Simulation summary

Compound & Space group & System & experimental value & Theory & Remark & Result \\
\hline
NiCuSb₂ (nickel copper antimonide) & #164 & (10-10) slab, 3.5 Å film & - & DFT-r2SCAN & - & density of states within about 0.2 eV of the Fermi energy 0.415 states/eV per atom \\
rutile tungsten dioxide & - & (100) slab, 12.5 Å film & - & WC & - & density of states within about 0.2 eV of the Fermi energy 0.283 states/eV per atom \\
Ti₂HgSn intermetallic & #47 & - & - & revPBE & - & density of states within about 0.2 eV of the Fermi energy 0.792 states/eV per atom; average electron speed at the Fermi level 2.891 10⁵ m/s \\
β-molybdenum diboride & - & (11-20) slab, 6.0 Å film & - & DFT-r2SCAN & - & density of states within about 0.2 eV of the Fermi energy 0.420 states/eV per atom \\
SbGaSe2Te & R3m & sheet, 2 layers & - & revPBE+D3(BJ) & doubtful & density of states within about 0.2 eV of the Fermi energy 0.151 states/eV per atom \\
4H-Au & P63/mmc & (0001) surface, 4.8 Å film & - & DFT-PBEsol & doubtful & density of states within about 0.2 eV of the Fermi energy 0.309 states/eV per atom \\
ordered W₀.₅Mo₀.₅Te₂ & #31 & 2D sheet, 2 layers & - & r2SCAN+rVV10 & - & density of states within about 0.2 eV of the Fermi energy 0.148 states/eV per atom \\
NbSi2 & - & (0001) film, about 13 Å thick & - & SCAN & - & density of states within about 0.2 eV of the Fermi energy 0.635 states/eV per atom \\
MoWGe₂Si₂ & #65 & - & - & BLYP & - & density of states within about 0.2 eV of the Fermi energy 0.165 states/eV per atom \\
Ti₂NbN₃ (titanium niobium nitride) & #71 & - & - & DFT-PBE & - & density of states within about 0.2 eV of the Fermi energy 0.405 states/eV per atom \\
L10 CuNi & #123 & - & - & DFT-r2SCAN & - & density of states within about 0.2 eV of the Fermi energy 1.215 states/eV per atom; average electron speed at the Fermi level 2.861 10⁵ m/s \\
GdFeO3-type TiYO₃ & - & (100) slab, 8.6 Å film & - & DFT-PBE & - & density of states within about 0.2 eV of the Fermi energy 0.256 states/eV per atom; spin polarization near the Fermi level 91.11 %; maximum site-projected spin moment 0.531 Bohr magnetons \\
cobalt monophosphide & - & film with its surfaces parallel to the (001) planes, about 11 Å thick & - & optB88-vdW & - & density of states within about 0.2 eV of the Fermi energy 0.416 states/eV per atom \\
D022 Ga₃Ta & - & (100) slab, 5.7 Å film & - & DFT-PBEsol & - & density of states within about 0.2 eV of the Fermi energy 0.638 states/eV per atom \\
FePtNi & P3m1 & (11-20) surface, 6.6 Å film & - & DFT-PBEsol & - & density of states within about 0.2 eV of the Fermi energy 0.971 states/eV per atom; spin polarization near the Fermi level -45.01 %; maximum site-projected spin moment 3.022 Bohr magnetons \\
MoPt2-type VPt2 & Immm & (001) surface, 8.4 Å film & - & rev-vdW-DF2 & - & density of states within about 0.2 eV of the Fermi energy 1.277 states/eV per atom \\
2H-tantalum disulfide & #194 & 2D sheet, 2 layers & - & DFT (LDA) & - & density of states within about 0.2 eV of the Fermi energy 0.753 states/eV per atom \\
TiVO4 & Cmmm & (010) surface, 13.2 Å film & - & DFT-r2SCAN & - & density of states within about 0.2 eV of the Fermi energy 0.305 states/eV per atom; spin polarization near the Fermi level 100 %; maximum site-projected spin moment 1.152 Bohr magnetons \\
Co & - & (0001) film, about 14 Å thick & - & DFT-PBE & - & density of states within about 0.2 eV of the Fermi energy 0.901 states/eV per atom; spin polarization near the Fermi level -66.30 %; maximum site-projected spin moment 1.736 Bohr magnetons \\
Li₉Al₄ intermetallic & #2 & (110) slab, 4.3 Å film & - & DFT-PBE & - & density of states within about 0.2 eV of the Fermi energy 0.436 states/eV per atom \\
ordered Hf₀.₅Ti₀.₅Si & #11 & (010) slab, 7.4 Å film & - & optB86b-vdW & - & density of states within about 0.2 eV of the Fermi energy 0.598 states/eV per atom \\
WHfO₄ (tungsten hafnium oxide) & #31 & (100) slab, 7.6 Å film & - & DFT-PBE & - & density of states within about 0.2 eV of the Fermi energy 0.325 states/eV per atom \\
NiCu₄ intermetallic & #12 & (100) slab, 3.6 Å film & - & PW91 & doubtful & density of states within about 0.2 eV of the Fermi energy 0.653 states/eV per atom \\
cubic magnesium stannide & - & (110) slab, 11.9 Å film & - & WC & doubtful & density of states within about 0.2 eV of the Fermi energy 0.051 states/eV per atom \\
ordered Hf₀.₅Ti₀.₅Ge & #38 & (010) slab, 3.8 Å film & - & DFT-PBEsol & - & density of states within about 0.2 eV of the Fermi energy 1.129 states/eV per atom \\
rocksalt thorium monosulfide & - & - & - & DFT-r2SCAN & - & density of states within about 0.2 eV of the Fermi energy 0.625 states/eV per atom \\
MnP-type tungsten phosphide & #62 & (001) slab, 6.2 Å film & - & DFT-PBEsol & - & density of states within about 0.2 eV of the Fermi energy 0.780 states/eV per atom \\
ordered PtGe₀.₅Si₀.₅ & - & film with its surfaces parallel to the (100) planes, about 7 Å thick (on the ordered crystal's own axes), with Sn for the outermost Ge & - & DFT-PBE & - & density of states within about 0.2 eV of the Fermi energy 0.385 states/eV per atom \\
Heusler Co2MnGa & Fm-3m & - & ordered moment 3 μB (L21, for Mn) & DFT-PBEsol & - & density of states within about 0.2 eV of the Fermi energy 0.543 states/eV per atom; average electron speed at the Fermi level 1.920 10⁵ m/s; spin polarization near the Fermi level 76.17 %; maximum site-projected spin moment 2.659 Bohr magnetons \\
γ-TiCu & P4/nmm & (101) surface, 8.3 Å film & - & DFT-r2SCAN & - & density of states within about 0.2 eV of the Fermi energy 0.895 states/eV per atom \\
Pb₃C₂Ge & #156 & - & - & DFT-PBE & - & density of states within about 0.2 eV of the Fermi energy 0.210 states/eV per atom \\
ScVSi₄ (scandium vanadium silicide) & #22 & (110) slab, 4.1 Å film & - & DFT-PBE & - & density of states within about 0.2 eV of the Fermi energy 0.546 states/eV per atom \\